{"formula": "zinc-blende CdTe", "sg": "F-43m", "case": "Re on Cd's site, charge +1", "xc": "r²SCAN", "remark": "such values missed their lab check, which had only other elements", "initial-state Te 3d binding-energy shift from the perfect crystal (mean over 4 atoms 2.6 Å from the defect's centre) [eV]": 0.68, "initial-state Cd 3d binding-energy shift from the perfect crystal (mean over 11 atoms 4.6 Å from the defect's centre) [eV]": 0.28}